A surface Co atom (bonded to 9 Co, and to N of the adsorbate; 0.1 Å above the adsorbate-free surface's top heavy atom; one of 3 alike) beside the adsorbed product of the step NMe2* → NMe* + CH3* (earlier: NMe2 is adsorbed alone) on clean Co(0001) (areal coverage of 1.19 per square nanometer) was studied in RPBE ΔSCF on r2SCAN+rVV10 geometries (remark: its lab check passed, but had no case like this; its calibration, in a metal, may not carry over; the product may have lower forms; about the mean of a spin-split line), where its core-level Co 2p3/2 binding energy (from the Fermi level, calibrated to one measured line) equals 778.26 eV.